First-principles data

We ran DFT (PBEsol) on cubic strontium indium niobium oxide Sr₂InNbO₆ (#225) (on the lattice of Sr2InVO6) and found that its average nearest-neighbor distance is 2.115 Å and its average distance from the Nb site to its 6 nearest neighbors is 1.925 Å. We ran DFT (PBEsol) on tetragonal Ga₃AsSb₂ (#119) (+2.4% uniaxial strain along [001], other dimensions held) and found that its average nearest-neighbor distance is 2.585 Å, its min. Ga–1NN distance is 2.528 Å and its distance from Ga to its farthest first-shell neighbor is 2.646 Å. We ran DFT (PBEsol) on rocksalt YbSe (+1% biaxial strain in the (001) plane) (remark: doubtful) and found that its average nearest-neighbor distance is 2.891 Å, its min. Yb–1NN distance is 2.891 Å and its distance from Yb to its farthest first-shell neighbor is 2.926 Å. When tetragonal cadmium mercury sulfide CdHgS₂ (#115) (+4.5% shear strain between [110] and [001]) is calculated with DFT (PBEsol), the average nearest-neighbor distance is 2.529 Å, the min. Cd–1NN distance is 2.524 Å and the distance from Cd to its farthest first-shell neighbor is 2.533 Å.